Calculations on Ir5PtRh4 (No. 12) with r2SCAN meta-GGA yield an ε_2 at 0.5 eV excluding the intraband (Drude) term of 221, an ε_2 at 0.75 eV excluding the intraband (Drude) term of 93, an ε_2 at 1 eV excluding the intraband (Drude) term of 58, an ε_2 at 1.25 eV excluding the intraband (Drude) term of 48, an ε_2 at 1.5 eV excluding the intraband (Drude) term of 42 and an ε_2 at 2 eV excluding the intraband (Drude) term of 34. With r2SCAN meta-GGA, we obtain for InLuSc (No. 194) an ε_2 at 3 eV excluding the intraband (Drude) term of 11 and an ε_2 at 5 eV excluding the intraband (Drude) term of 8.3. With r2SCAN meta-GGA, we obtain for Ni4SbSc (No. 216) an ε_2 at 3 eV excluding the intraband (Drude) term of 17 and an ε_2 at 5 eV excluding the intraband (Drude) term of 8.2. With r2SCAN meta-GGA, we obtain for Cu2LaSc (No. 166) an ε_2 at 0.5 eV excluding the intraband (Drude) term of 50, an ε_2 at 0.75 eV excluding the intraband (Drude) term of 35, an ε_2 at 1 eV excluding the intraband (Drude) term of 39, an ε_2 at 1.25 eV excluding the intraband (Drude) term of 30, an ε_2 at 1.5 eV excluding the intraband (Drude) term of 22 and an ε_2 at 2 eV excluding the intraband (Drude) term of 18. With r²SCAN+rVV10, we obtain for SnTe5 (No. 12) an ε_2 at 0.5 eV excluding the intraband (Drude) term of 2.7, an ε_2 at 0.75 eV excluding the intraband (Drude) term of 10, an ε_2 at 1 eV excluding the intraband (Drude) term of 29, an ε_2 at 1.25 eV excluding the intraband (Drude) term of 24, an ε_2 at 1.5 eV excluding the intraband (Drude) term of 14 and an ε_2 at 2 eV excluding the intraband (Drude) term of 28. With r2SCAN meta-GGA, we obtain for Nb4SnTa3 (No. 123) an ε_2 at 0.5 eV excluding the intraband (Drude) term of 75, an ε_2 at 0.75 eV excluding the intraband (Drude) term of 50, an ε_2 at 1 eV excluding the intraband (Drude) term of 52, an ε_2 at 1.25 eV excluding the intraband (Drude) term of 41, an ε_2 at 1.5 eV excluding the intraband (Drude) term of 32 and an ε_2 at 2 eV excluding the intraband (Drude) term of 19. With r2SCAN meta-GGA, we obtain for Hf5InRu4 (No. 123) an ε_2 at 0.5 eV excluding the intraband (Drude) term of 64, an ε_2 at 0.75 eV excluding the intraband (Drude) term of 39, an ε_2 at 1 eV excluding the intraband (Drude) term of 39, an ε_2 at 1.25 eV excluding the intraband (Drude) term of 28, an ε_2 at 1.5 eV excluding the intraband (Drude) term of 30 and an ε_2 at 2 eV excluding the intraband (Drude) term of 24. With r²SCAN+rVV10, we obtain for P2SiTe3Y6 (No. 12) an ε_2 at 3 eV excluding the intraband (Drude) term of 8.2 and an ε_2 at 5 eV excluding the intraband (Drude) term of 9.7. With r2SCAN meta-GGA, we obtain for IrPdY2 (No. 123) an ε_2 at 3 eV excluding the intraband (Drude) term of 7.7 and an ε_2 at 5 eV excluding the intraband (Drude) term of 11. Calculations on InSn2 (C2/m) with r2SCAN meta-GGA yield an ε_2 at 3 eV excluding the intraband (Drude) term of 6.7 and an ε_2 at 5 eV excluding the intraband (Drude) term of 1.2. With r2SCAN meta-GGA, we obtain for AgPt3Si4Y2 (No. 115) an ε_2 at 0.5 eV excluding the intraband (Drude) term of 38, an ε_2 at 0.75 eV excluding the intraband (Drude) term of 27, an ε_2 at 1 eV excluding the intraband (Drude) term of 19, an ε_2 at 1.25 eV excluding the intraband (Drude) term of 22, an ε_2 at 1.5 eV excluding the intraband (Drude) term of 19 and an ε_2 at 2 eV excluding the intraband (Drude) term of 9.8. With r2SCAN meta-GGA, we obtain for half-Heusler PtSnU an ε_2 at 0.5 eV excluding the intraband (Drude) term of 14, an ε_2 at 0.75 eV excluding the intraband (Drude) term of 24, an ε_2 at 1 eV excluding the intraband (Drude) term of 19, an ε_2 at 1.25 eV excluding the intraband (Drude) term of 13, an ε_2 at 1.5 eV excluding the intraband (Drude) term of 14 and an ε_2 at 2 eV excluding the intraband (Drude) term of 19. With r2SCAN meta-GGA, we obtain for Al2MnSi (No. 194) an ε_2 at 3 eV excluding the intraband (Drude) term of 12 and an ε_2 at 5 eV excluding the intraband (Drude) term of 24. With r2SCAN meta-GGA, we obtain for Hf3CoRu2 (P4/mmm) an ε_2 at 3 eV excluding the intraband (Drude) term of 19 and an ε_2 at 5 eV excluding the intraband (Drude) term of 14. Calculations on MgTa6C3S6 (C2/m) with r2SCAN meta-GGA yield an ε_2 at 0.5 eV excluding the intraband (Drude) term of 16, an ε_2 at 0.75 eV excluding the intraband (Drude) term of 13, an ε_2 at 1 eV excluding the intraband (Drude) term of 10, an ε_2 at 1.25 eV excluding the intraband (Drude) term of 3.9, an ε_2 at 1.5 eV excluding the intraband (Drude) term of 2.3 and an ε_2 at 2 eV excluding the intraband (Drude) term of 3.2. Calculations on Cr4NiV5 (No. 123) with r2SCAN meta-GGA yield an ε_2 at 0.5 eV excluding the intraband (Drude) term of 77, an ε_2 at 0.75 eV excluding the intraband (Drude) term of 38, an ε_2 at 1 eV excluding the intraband (Drude) term of 29, an ε_2 at 1.25 eV excluding the intraband (Drude) term of 23, an ε_2 at 1.5 eV excluding the intraband (Drude) term of 20 and an ε_2 at 2 eV excluding the intraband (Drude) term of 23.